DFT results

zero-bias MIM junction of FE Hf₀.₅Zr₀.₅O₂(111) (Pca2_1) with Ru(0001) on both sides, 6 cation planes thick, ordered alloy, hcp Ru strained to fit the film, abrupt single-domain model, polarization counted from cubic fluorite, with In in place of all the outermost cations and 1/2 O removed for each outermost cation at its top interface, polarized away from the top interface, at the interface that the polarization points toward by r2SCAN+rVV10 (remark: not checked against measurements) => distance from the film's outermost cations to the electrode's first plane 2.84 Å, buckling of the electrode's first plane 0.16 Å, Bader charge of the nearer half of the electrode -0.53 e/nm², mean Bader charge of the film's outermost O -1.27 e, greatest height of the film's O beyond its outermost cations 0.82 Å
short-circuited Ru(0001)/wurtzite Al₀.₆₇Sc₀.₃₃N(0001)/Ru(0001) capacitor, 8 cation planes thick, ordered alloy with zigzag chains of the rarer cation, hcp Ru strained to fit the film, abrupt single-domain model, with 1/3 N removed for each outermost cation at its top interface, polarized away from the top interface, at the interface that the polarization points away from by r2SCAN+rVV10 (remark: not checked against measurements) => distance from the film's outermost cations to the electrode's first plane 2.32 Å, buckling of the electrode's first plane 0.41 Å, Bader charge of the nearer half of the electrode -2.92 e/nm², mean Bader charge of the film's outermost N -1.92 e, greatest height of the film's N beyond its outermost cations 0.70 Å
a shorted capacitor of wurtzite Ga0.67Sc0.33N (0001) between Mo(110) electrodes, 8 cation planes thick, ordered alloy with zigzag chains of the rarer cation, bcc Mo strained to fit the film, single domain, at the interface that the polarization points away from by r2SCAN+rVV10 (remark: not checked against measurements; the electrode is strained by up to 5.2%; an interface reacted) => distance from the film's outermost cations to the electrode's first plane 2.52 Å, buckling of the electrode's first plane 0.37 Å, Bader charge of the nearer half of the electrode 5.52 e/nm², mean Bader charge of the film's outermost N -1.54 e, greatest height of the film's N beyond its outermost cations 2.53 Å
a shorted capacitor of wurtzite AlN (0001) between Ru(0001) electrodes, 8 cation planes thick, hcp Ru strained to fit the film, abrupt single-domain model, with 1 N added for each outermost cation at its top interface, polarized away from the top interface, at the interface that the polarization points toward by r2SCAN+rVV10 (remark: not checked against measurements) => distance from the film's outermost cations to the electrode's first plane 2.49 Å, buckling of the electrode's first plane 0.05 Å, Bader charge of the nearer half of the electrode -5.49 e/nm², mean Bader charge of the film's outermost N -2.38 e, greatest height of the film's N beyond its outermost cations -0.62 Å
short-circuited TiN(111)/wz-Al₀.₆₇Sc₀.₃₃N(0001)/TiN(111) heterostructure with each electrode terminated by its Ti plane, 8 cation planes thick, ordered alloy with zigzag chains of the rarer cation, rock-salt TiN strained to fit the film, abrupt single-domain model, with 1/3 H added for each outermost cation at its top interface, polarized away from the top interface, at the interface that the polarization points toward by r2SCAN+rVV10 (remark: not checked against measurements; the electrode is strained by up to 5.6%) => distance from the film's outermost cations to the electrode's first plane 2.61 Å, buckling of the electrode's first plane 0.21 Å, Bader charge of the nearer half of the electrode -0.05 e/nm², mean Bader charge of the film's outermost N -2.23 e, greatest height of the film's N beyond its outermost cations -0.52 Å
wurtzite Al₀.₆₇Sc₀.₃₃N(0001) film sandwiched between two Pt(111) electrodes under short-circuit boundary conditions, 8 cation planes thick, ordered alloy with zigzag chains of the rarer cation, fcc Pt strained to fit the film, abrupt single-domain model, with 1 N removed and 1 O added for each outermost cation at its top interface, polarized toward the top interface, at the interface that the polarization points away from by r2SCAN+rVV10 (remark: not checked against measurements) => distance from the film's outermost cations to the electrode's first plane 2.54 Å, buckling of the electrode's first plane 0.41 Å, Bader charge of the nearer half of the electrode 0.33 e/nm², mean Bader charge of the film's outermost N -1.85 e, greatest height of the film's N beyond its outermost cations 0.46 Å
tetragonal (P4mm) PbTiO₃(001) sandwiched between short-circuited Pt(001) electrodes, 17 cation planes thick, ending in TiO2, fcc Pt strained to fit the film, abrupt single-domain model, with Al in place of all the outermost cations at its top interface, polarized toward the top interface, reached by spontaneous reversal from the opposite polarity, at the interface that the polarization points away from by r2SCAN+rVV10 (remark: not checked against measurements; the film reconstructed here) => distance from the film's outermost cations to the electrode's first plane 2.32 Å, buckling of the electrode's first plane 0.00 Å, Bader charge of the nearer half of the electrode 1.33 e/nm², mean Bader charge of the film's outermost O -1.10 e, greatest height of the film's O beyond its outermost cations 0.23 Å
tetragonal (P4mm) KNbO₃(001) sandwiched between short-circuited Fe(001) electrodes, 17 cation planes thick, ending in KO, bcc Fe strained to fit the film, abrupt single-domain model, at the interface that the polarization points toward by r2SCAN+rVV10 (remark: not checked against measurements) => distance from the film's outermost cations to the electrode's first plane 2.44 Å, buckling of the electrode's first plane 0.49 Å, Bader charge of the nearer half of the electrode 1.66 e/nm², mean magnetic moment in the electrode's first plane 3.05 μB, mean Bader charge of the film's outermost O -1.23 e, greatest height of the film's O beyond its outermost cations 0.22 Å
zero-bias MIM junction of FE HfO₂(001) (Pca2_1) with W(110) on both sides, 8 cation planes thick, bcc W strained to fit the film, abrupt single-domain model, polarization counted from cubic fluorite, with 1/2 O added for each outermost cation at its top interface, polarized away from the top interface, at the interface that the polarization points away from by r2SCAN+rVV10 (remark: not checked against measurements) => distance from the film's outermost cations to the electrode's first plane 3.02 Å, buckling of the electrode's first plane 0.24 Å, Bader charge of the nearer half of the electrode 6.58 e/nm², mean Bader charge of the film's outermost O -1.22 e, greatest height of the film's O beyond its outermost cations 1.76 Å
wurtzite Ga₀.₆₇Sc₀.₃₃N(0001) film sandwiched between two Rh(111) electrodes under short-circuit boundary conditions, 8 cation planes thick, ordered alloy with zigzag chains of the rarer cation, fcc Rh strained to fit the film, abrupt single-domain model, at the interface the polarization points away from by r2SCAN+rVV10 (remark: not checked against measurements) => distance from the film's outermost cations to the electrode's first plane 2.55 Å, buckling of the electrode's first plane 0.32 Å, Bader charge of the nearer half of the electrode 1.82 e/nm², mean Bader charge of the film's outermost N -1.47 e, greatest height of the film's N beyond its outermost cations 0.77 Å